V in Im-3m, +1% biaxial strain in the (001) plane | DFT-PBE | (ρλ)_ab: 3.583 10⁻¹⁶ Ω m² | ρ × λ parallel to the c axis: 3.459 10⁻¹⁶ Ω m² | energy relative to the unstrained structure: 1.713 meV per atom | average in-plane stress (σxx + σyy)/2 (tensile > 0): 2.266 GPa
rhombohedral TaVMoC2 in R3m, no. 160 | DFT-PBEsol | (ρλ)_ab: 8.546 10⁻¹⁶ Ω m² | ρ × λ parallel to the c axis: 6.983 10⁻¹⁶ Ω m² | ν_VRH: 0.281 | longitudinal acoustic velocity (polycrystalline average): 6.798 km/s | vt (polycrystal): 3.751 km/s | elastic-constant Debye temperature TD: 555.5 K
D022 TiAl3 in I4/mmm | AM05 | (ρλ)_ab: 14.11 10⁻¹⁶ Ω m² | ρ × λ parallel to the c axis: 15.18 10⁻¹⁶ Ω m²
B2 CoAl in Pm-3m, +0.8% biaxial strain in the (001) plane | DFT-PBEsol | (ρλ)_ab: 16.45 10⁻¹⁶ Ω m² | ρ × λ parallel to the c axis: 18.40 10⁻¹⁶ Ω m² | energy relative to the unstrained structure: 1.533 meV per atom | average in-plane stress (σxx + σyy)/2 (tensile > 0): 2.667 GPa
L12 Pt3Sn in Pm-3m, no. 221, under biaxial strain of +1% in the (001) plane | DFT-r2SCAN | (ρλ)_ab: 40.92 10⁻¹⁶ Ω m² | ρ × λ parallel to the c axis: 27.62 10⁻¹⁶ Ω m² | energy relative to the unstrained structure: 2.456 meV per atom | average in-plane stress (σxx + σyy)/2 (tensile > 0): 2.293 GPa
B2 RuAl in Pm-3m, no. 221, under biaxial strain of +1.6% in the (001) plane | optB88-vdW | (ρλ)_ab: 5.886 10⁻¹⁶ Ω m² | ρ × λ parallel to the c axis: 5.368 10⁻¹⁶ Ω m² | average in-plane stress (σxx + σyy)/2 (tensile > 0): 4.822 GPa
tetragonal NiPtCu2 in I4/mmm, no. 139 | DFT-PBEsol | (ρλ)_ab: 6.005 10⁻¹⁶ Ω m² | ρ × λ parallel to the c axis: 9.374 10⁻¹⁶ Ω m² | ν_VRH: 0.368 | longitudinal acoustic velocity (polycrystalline average): 4.750 km/s | vt (polycrystal): 2.171 km/s | elastic-constant Debye temperature TD: 317.4 K
Au in Fm-3m, -2% biaxial strain in the (001) plane | DFT-PBEsol | (ρλ)_ab: 8.406 10⁻¹⁶ Ω m² | ρ × λ parallel to the c axis: 8.187 10⁻¹⁶ Ω m² | average in-plane stress (σxx + σyy)/2 (tensile > 0): -2.402 GPa
blue gold (AuIn2), +1% uniaxial strain parallel to [001] | DFT-PBEsol | (ρλ)_ab: 11.35 10⁻¹⁶ Ω m² | ρ × λ parallel to the c axis: 10.94 10⁻¹⁶ Ω m² | energy relative to the unstrained structure: 0.018 meV per atom | applied uniaxial stress (σ > 0 for tension): 0.269 GPa
Cu in Fm-3m, +3% uniaxial strain along [111] | PBE+D3 | (ρλ)_ab: 6.607 10⁻¹⁶ Ω m² | ρ × λ parallel to the c axis: 6.675 10⁻¹⁶ Ω m² | energy relative to the unstrained structure: 6.068 meV per atom | applied uniaxial stress (σ > 0 for tension): 5.922 GPa
B2 TiRu, under biaxial strain of +0.5% in the (001) plane | DFT-PBEsol | (ρλ)_ab: 14.69 10⁻¹⁶ Ω m² | ρ × λ parallel to the c axis: 14.89 10⁻¹⁶ Ω m² | energy relative to the unstrained structure: 1.076 meV per atom | average in-plane stress (σxx + σyy)/2 (tensile > 0): 2.391 GPa
WC-type MoC | revPBE | (ρλ)_ab: 15.71 10⁻¹⁶ Ω m² | ρ × λ parallel to the c axis: 19.10 10⁻¹⁶ Ω m²
NiAs-type SnCu, pressure: 2 GPa | DFT-r2SCAN | (ρλ)_ab: 8.531 10⁻¹⁶ Ω m² | ρ × λ parallel to the c axis: 10.19 10⁻¹⁶ Ω m²
hexagonal Ru3Pt in P-6m2, no. 187 | DFT-PBEsol | (ρλ)_ab: 5.091 10⁻¹⁶ Ω m² | ρ × λ parallel to the c axis: 11.89 10⁻¹⁶ Ω m²
LaCu2 in P6/mmm, +0.8% uniaxial strain along [0001] | DFT-r2SCAN | (ρλ)_ab: 10.03 10⁻¹⁶ Ω m² | ρ × λ parallel to the c axis: 15.81 10⁻¹⁶ Ω m² | energy relative to the unstrained structure: 0.157 meV per atom | applied uniaxial stress (σ > 0 for tension): 0.387 GPa
gamma TiAl, pressure: 5 GPa | vdW-DF-cx | (ρλ)_ab: 7.741 10⁻¹⁶ Ω m² | ρ × λ parallel to the c axis: 10.03 10⁻¹⁶ Ω m²